We ran r2SCAN+rVV10 on 3R-NbSe2 [R3m] and found that its volumetric mass density is 6.17 g/cm3, its formation energy ΔE_cp relative to the most competing phases is -47 meV atom⁻¹, its E_coh is 5.07 eV/atom and its DOS(E_F) is 0.36 per eV per atom. In the lab, NbSe2 (hexagonal, P63/mmc) shows a density of 6.3 g/cm³ (298 K).
We ran r2SCAN+U on InMgO2 [R-3m] and found that its volumetric mass density is 5.29 g/cm3, its formation energy ΔE_cp relative to the most competing phases is 480 meV atom⁻¹ and its DOS(E_F) is 0.15 per eV per atom.
We ran r2SCAN+rVV10 on Ga7P7H3Cl3 [Pmn2_1] and found that its volumetric mass density is 3.43 g/cm3, its formation energy ΔE_cp relative to the most competing phases is 15 meV atom⁻¹ and its E_coh is 3.45 eV/atom.
When NaSrAs [P-62m] is calculated with r2SCAN, the volumetric mass density is 3.80 g/cm3, the formation energy ΔE_cp relative to the most competing phases is -74 meV atom⁻¹ and the E_coh is 2.98 eV/atom.
We ran r2SCAN on Sr6Te2O13 [P1] and found that its volumetric mass density is 4.91 g/cm3, its formation energy ΔE_cp relative to the most competing phases is 81 meV atom⁻¹ and its E_coh is 4.84 eV/atom.
When thortveitite-type cadmium pyrovanadate is calculated with r2SCAN, the volumetric mass density is 4.71 g/cm3, the formation energy ΔE_cp relative to the most competing phases is -41 meV atom⁻¹ and the E_coh is 5.00 eV/atom.
We ran r2SCAN on HfAlLaBaO6 [F-43m] and found that its volumetric mass density is 7.59 g/cm3, its formation energy ΔE_cp relative to the most competing phases is 100 meV atom⁻¹ and its E_coh is 6.83 eV/atom.
When Co7Zr4Si6 [Im-3m] is calculated with r2SCAN, the volumetric mass density is 6.89 g/cm3, the formation energy ΔE_cp relative to the most competing phases is 22 meV atom⁻¹, the E_coh is 5.64 eV/atom and the DOS(E_F) is 0.35 per eV per atom.